Simulation summary

PBEsol gives silver indium disulfide (P3m1, no. 156) a density of 4.937 g/cm³, a mean distance to the nearest neighbour of 2.454 Å, a lattice constant a of 4.090 Å, a lattice constant c of 6.659 Å and a mean distance from the S site to its 4 nearest neighbours of 2.507 Å. Experiment gives AgInS2 (chalcopyrite, I-42d) a density of 5 g/cm³ (X-ray).

HSE06 gives Ni5PdAl2 (I4/mmm, no. 139) (remark: doubtful) a formation energy of -0.50 eV per atom.